Computed values

* Al2BP2As [#119], point defect Ge_{B}, 1 in 5: HSEsol (remark: doubtful) total spin moment per cell 0.023 Bohr magnetons, max. atomic spin moment m_s 0.001 Bohr magnetons
* ScInGaN3 [#156], point defect Cd_{Sc} (site 2 of 2), 1 in 6: r²SCAN+D3(BJ) (remark: doubtful) total spin moment per cell 0.397 Bohr magnetons, max. atomic spin moment m_s 0.092 Bohr magnetons
* rock-salt CdS [#225], point defect W_{Cd}, 1 in 16: LDA (remark: doubtful: the moment doesn't fit the electron count, so bands are partly filled on this k-mesh) total spin moment per cell 2.945 Bohr magnetons, max. atomic spin moment m_s 1.772 Bohr magnetons
* Rb2ZnGe [#63], point defect Zn_{Ge}^{0}, 32-atom cell: r2SCAN total spin moment per cell 2 Bohr magnetons, max. atomic spin moment m_s 0.145 Bohr magnetons
* chalcopyrite-type ZnSiP2, point defect Co_{Zn}, 1 in 8: AM05 total spin moment per cell 3 Bohr magnetons, max. atomic spin moment m_s 1.977 Bohr magnetons
* Ti2Ta2Co [#139], point defect Co_{Ta}^{0}, 25-atom cell: BEEF-vdW (remark: doubtful) total spin moment per cell 1.693 Bohr magnetons
* CaGa2O4 [#227], point defect Va_{Ga}^{0}, 28-atom cell: r2SCAN total spin moment per cell 3 Bohr magnetons, max. atomic spin moment m_s 0.476 Bohr magnetons
* Ba3ZrTi2O9 [#164], point defect Zr_{Ba}^{0} (site 2 of 2), 30-atom cell: PBEsol (remark: doubtful: the moment doesn't fit the electron count, so bands are partly filled on this k-mesh) total spin moment per cell 0.751 Bohr magnetons, max. atomic spin moment m_s 0.211 Bohr magnetons
* NaBa4B3N6 [Im-3m], neutral N interstitial, 28-atom cell: TASK total spin moment per cell 1 Bohr magnetons, max. atomic spin moment m_s 0.348 Bohr magnetons
* AgCuCdGeSe4 [#82], point defect Ni_{Ag}, 1 in 4: r2SCAN total spin moment per cell 1.074 Bohr magnetons, max. atomic spin moment m_s 0.915 Bohr magnetons
* CaGeO3 [#148], point defect Va_{Ca}^{0}, 40-atom cell: BLYP total spin moment per cell 2 Bohr magnetons, max. atomic spin moment m_s 0.355 Bohr magnetons
* SrAlNbO5 [C2/c], neutral Al vacancy, 32-atom cell: PBEsol total spin moment per cell 1 Bohr magnetons, max. atomic spin moment m_s 0.491 Bohr magnetons
* low cristobalite (SiO2), point defect Va_{Si}^{0}, 24-atom cell: LAK total spin moment per cell 4 Bohr magnetons, max. atomic spin moment m_s 0.842 Bohr magnetons, median optical transition energy 4.234 eV
* Mg2PbMnO6 [#146], point defect Ta_{Pb}, 1 in 4: PBEsol total spin moment per cell 11 Bohr magnetons, max. atomic spin moment m_s 2.372 Bohr magnetons
* Cs2SbSnH [#2], point defect Cu_{i}^{0}, 30-atom cell: r²SCAN+D3(BJ)-ATM total spin moment per cell 1 Bohr magnetons, max. atomic spin moment m_s 0.178 Bohr magnetons
* ZrGeO4 [I41/a], Mn substituting for Ge, 25% Mn: AM05+U total spin moment per cell 3 Bohr magnetons, max. atomic spin moment m_s 3.002 Bohr magnetons
* CaCuPtO4 [#74], point defect Sb_{Cu}, 1 in 4: PBEsol+SOC total spin moment per cell 1.99 Bohr magnetons, max. atomic spin moment m_s 0.520 Bohr magnetons, largest orbital moment magnitude on any atom 0.028 Bohr magnetons
* W4Se3Te5 [#156], point defect Sb_{Te} (site 3 of 5), 1 in 15: rVV10 (remark: doubtful) total spin moment per cell 0.492 Bohr magnetons, max. atomic spin moment m_s 0.090 Bohr magnetons
* Rb2LiLuCl6 [Fm-3m], Se substituting for Cl, 8.33% Se: DD-r²SCANH total spin moment per cell 1 Bohr magnetons, max. atomic spin moment m_s 0.529 Bohr magnetons
* PdCoGe [#189], point defect Va_{Ge}^{0} (next to 3 Co, 2 Ge and 6 Pd), 27-atom cell: PBEsol (remark: not the ground state; doubtful) total spin moment per cell 9.309 Bohr magnetons
* WMo2S5Te [#156], point defect As_{Te}, 1 in 7: HSE06 (remark: doubtful) total spin moment per cell 0.500 Bohr magnetons, max. atomic spin moment m_s 0.043 Bohr magnetons
* In3GaAs3Sb [#1], point defect As_{i}^{0}, 32-atom cell: LDA total spin moment per cell 0.944 Bohr magnetons, max. atomic spin moment m_s 0.334 Bohr magnetons
* Fe7GaN2 [Fm-3m], neutral Fe vacancy (12-fold site), 40-atom cell: HSE06 (remark: doubtful) total spin moment per cell 75.11 Bohr magnetons
* FeIr3 [P4/mmm], Pd substituting for Fe, 1 in 8: HSE06 (remark: doubtful) total spin moment per cell 4.975 Bohr magnetons